Computed values

## Ag2AuSn2 (space group No. 2)
DFT (r2SCAN) results
volume: 22.1 Å³ per atom

## Ag3SiP7 (space group No. 11)
r²SCAN + spin-orbit coupling results
valence spin splitting: 0.00 meV
valence spin splitting coefficient α: 0.00 eV Å
conduction spin splitting: 0.00 meV
conduction spin splitting coefficient α: 0.00 eV Å

## Ca2Pt6GeP (space group Pmmn)
DFT (r2SCAN) results
nearest neighbours (Pt–P): 2.29 Å
nearest neighbours (Pt–Ge): 2.47 Å
nearest neighbours (Ca–Pt): 3.06 Å

## BaMg5Bi4 (space group No. 164)
r²SCAN+rVV10 results
distance to the next valence band: 0.05 eV

## C14H18 (space group No. 14)
r²SCAN+rVV10 results
bulk modulus: 12 GPa

## La8PdCu2 (space group No. 12)
DFT (r2SCAN) results
permittivity at 633 nm (ε1): -12
permittivity at 633 nm (ε2): 24

## C16H13N3O5S (space group P-1)
r²SCAN+rVV10 results
mean electron mass: 8.60 electron masses

## C22H18N4O6 (space group P-1)
r²SCAN+rVV10 results
nearest neighbours (H–O): 1.03 Å
nearest neighbours (H–N): 1.06 Å
nearest neighbours (C–H): 1.08 Å
nearest neighbours (C–O): 1.25 Å
nearest neighbours (C–N): 1.29 Å
nearest neighbours (C–C): 1.37 Å